| Formula | Case | Method | Remark | Average ICOHP between added S and its bonded Mo neighbors (7 in all, at least one more than 0.6 Å above it) [eV] | Average order of the S–Mo bonds as given by ICOBI for introduced sulfur (coordinated by 7 Mo, at least one exceeding its height by more than 0.6 Å) |
|---|---|---|---|---|---|
| initially unpassivated molybdenum (100) surface with sulfur adsorbed to an areal density of 15.2 atoms/nm² | 0.79 nm² cell | r2SCAN+rVV10 | a rebuilt layer, which a real surface needn't reach; from a provisional projection; r2SCAN+rVV10's magnetism here may be an artefact | -2.49 | 0.32 |